B2 FeCo in Pm-3m, Co(i) diffusion, path: the easiest by r2SCAN on a learned potential's paths => activation energy for migration 0.34 eV
hexagonal BN, C(i) diffusion, -2 charge state by HSE06 (remark: this method missed its lab check) => barrier height for (0 0 1) in-plane migration 1.02 eV
zinc-blende ZnSe, Zn-vacancy-assisted migration of Zn-site Ga, -1 charge state by r2SCAN (remark: this method missed its lab check) => migration energy for three-dimensional diffusion 1.67 eV
zinc-blende GaP, Be(i) diffusion, +2 charge state by RPA+ on r2SCAN's orbitals => migration energy for three-dimensional diffusion 0.96 eV
ordered crystalline InGaZnO4, Fe(i) diffusion, +2 charge state, unpaired electrons: 4 by r2SCAN => migration energy barrier along the [0 1 0] direction 0.64 eV, upper-bound estimate of the (0 0 1) in-plane migration energy barrier 0.77 eV, upper-bound estimate of the three-dimensional migration energy barrier 3.56 eV
SiC in F-43m, Hf migration by the interstitial mechanism, 3C, charge +4 by r2SCAN => migration barrier in all three dimensions 2.61 eV
TiO2 in I41/amd, Mg migration by the interstitial mechanism, anatase, charge +2 by HSE06 => migration barrier in all three dimensions 0.63 eV
wurtzite AlN, B(i) diffusion, +3 charge state by r2SCAN (remark: this method missed its lab check) => barrier height for (0 0 1) in-plane migration 1.07 eV
bixbyite In2O3, In-vacancy-assisted migration of In-site Si, -2 charge state by HSE06 (remark: In earlier runs, with structures that HSE06 relaxed itself, its barrier was 2.00 eV, so r2SCAN's may not suit this or the later methods; this method missed its lab check) => migration energy for three-dimensional diffusion 2.19 eV
InGaAs2, W migration by the interstitial mechanism, ordered zinc-blende, charge +2, unpaired electrons: 2 by RPA+ on r2SCAN's orbitals (remark: The search reached its limit of time before it had tried every likely hop, so a lower path is likelier than usual; If the spin changes on the way, to 4 unpaired electrons, the barrier in HSE06 could be as low as 0.90 eV) => barrier height for (0 0 1) in-plane migration 1.15 eV
diamond-cubic C, H(i) diffusion, +1 charge state by RPA+ on r2SCAN's orbitals => migration energy for three-dimensional diffusion 0.17 eV
zircon-type HfSiO4, N(i) diffusion, -3 charge state by HSE06 => migration energy barrier along the [0 1 0] direction 1.66 eV